Calculated properties

* ferroelectric o-phase (Pca21) Hf0.5Zr0.5O2 (001) layer between two grounded Mo (110) contacts, 8 cation planes thick, ordered alloy, bcc Mo strained to fit the film, abrupt single-domain model, polarization counted from cubic fluorite, with W in place of all the outermost cations and 1 O added for each outermost cation at its top interface, at the bottom electrode: LDA on r2SCAN+rVV10 geometries (remark: the same calculation in r2SCAN+rVV10 missed its lab check; includes any change in the interface's bonding) electron barrier with polarization pointing away from the electrode minus that with it pointing toward the electrode 0.14 eV
* (001)-oriented polar orthorhombic Hf0.5Zr0.5O2 (space group Pca2_1) between short-circuited nitrogen-terminated VN(111) electrodes, 8 cation layers, ordered alloy, rock-salt VN strained to match the film, abrupt interfaces, single domain, polarization referenced to cubic fluorite: LDA on r2SCAN+rVV10 geometries (remark: the same calculation in r2SCAN+rVV10 missed its lab check; an electrode reconstructed; sensitive to spin; includes any change in the interface's bonding) electron barrier with polarization pointing away from the electrode minus that with it pointing toward the electrode -1.40 eV
* ferroelectric o-phase (Pca21) ZrO2 (001) layer between two grounded Mo (110) contacts, 8 cation planes thick, bcc Mo strained to fit the film, abrupt single-domain model, polarization counted from cubic fluorite, with 1/2 F added for each outermost cation at its top interface, at the top electrode: PBEsol with a finer k-mesh on r2SCAN+rVV10 geometries (remark: the same calculation in r2SCAN+rVV10 missed its lab check; includes any change in the interface's bonding) electron barrier with polarization pointing away from the electrode minus that with it pointing toward the electrode -0.11 eV
* a shorted capacitor of polar (Pca21) Hf0.5Zr0.5O2 (111) between Rh(111) electrodes, 6 cation planes thick, ordered alloy, fcc Rh strained to fit the film, abrupt single-domain model, polarization counted from cubic fluorite, with 1/2 O removed for each outermost cation at its top interface, at the top electrode: PBEsol with a finer k-mesh on r2SCAN+rVV10 geometries (remark: the same calculation in r2SCAN+rVV10 missed its lab check; includes any change in the interface's bonding) electron barrier with polarization pointing away from the electrode minus that with it pointing toward the electrode -0.09 eV